Calculated properties

r2SCAN+rVV10 run on trigonal S4Te4VW3 (P3m1) finished: theoretical density = 7.976 g/cm3, mean NN distance = 2.538 Å, lattice parameter a = 3.372 Å, unit-cell parameter c = 26.23 Å, mean distance between the tungsten site and the 6 closest atoms = 2.534 Å
DFT-r2SCAN run on TaWN2 (Imm2) finished: formation energy = -0.76 eV per atom
r2SCAN+SOC run on Fe2InSi (P4/mmm) finished: density of states within about 0.2 eV of the Fermi energy = 0.818 states/eV per atom, maximum site-projected spin moment = 1.824 Bohr magnetons, maximum absolute m_orb over all atomic sites = 0.052 Bohr magnetons
DFT-r2SCAN run on monoclinic Ba2O8SnTi2 (C2/m) finished: formation energy = -2.96 eV per atom
DFT-r2SCAN run on monoclinic InScSe2 (C2/m) finished: formation energy = -1.34 eV per atom
N12 run on tetragonal AgCuIn2S4 (I-42m), +3.38% shear strain between [001] and [110] finished: calculated E_gap = 0.35 eV
DFT-PBEsol run on tetragonal BaCeCo2O6 (P4/mmm) finished: volume = 10.9 A^3/atom
PET-OMat-S (machine-learned potential) run on hexagonal FeNiSi (P63/mmc) finished: frequency of the lowest Γ-point optical mode (negative values denote imaginary frequencies) = -100.4 cm-1
DFT-HSE06 run on Cs2LiCrH6 (P-3m1), spins ferromagnetic finished: calculated E_gap = 4.72 eV
DFT-HSE06 run on Ag2CdGeSe3Te (Cm), -0.5% uniaxial strain along [100] finished: volume = 27.9 A^3/atom
DFT-PBEsol run on NiAgAs (F-43m) (remark: without LO-TO splitting) finished: ω_max(Γ) = 231 cm-1
PBEsol+DMFT run on tetragonal ordered RuIn0.2Al0.8 (P4/mmm) finished: highest long-lived on-site d-electron moment in the paramagnetic (PM) phase = 0.171 Bohr magnetons, maximum short-time (τ = 0) d-shell moment = 1.434 Bohr magnetons, quasiparticle mass renormalization = 1.224
PBEsol+DMFT run on orthorhombic B2Ni2Y (Fddd), -2% uniaxial strain along [001] finished: highest long-lived on-site d-electron moment in the paramagnetic (PM) phase = 0.007 Bohr magnetons, maximum short-time (τ = 0) d-shell moment = 1.066 Bohr magnetons, quasiparticle mass renormalization = 1.094
DFT-PBEsol run on PbZn4Te5 (R-3m), at 2 GPa (remark: doubtful) finished: density of states within about 0.2 eV of the Fermi energy = 0.291 states/eV per atom
DFT-r2SCAN run on hexagonal PdSe2Zr6 (P-62m), at 5 GPa finished: density of states within about 0.2 eV of the Fermi energy = 0.499 states/eV per atom
r2SCAN+D3(BJ) run on monoclinic C13H10N4Se5 (C2) finished: formation energy = 0.13 eV per atom